r²SCAN+U gives rhombohedral manganous fluoride (space group R-3m, rhombohedral) a modulus of rigidity of 30 GPa and a Young's modulus of 78 GPa. Experimentally, MnF2 (rutile, P42/mnm) has a shear modulus of 30.84 GPa (298 K, Hill average from single-crystal elastic constants, resonance).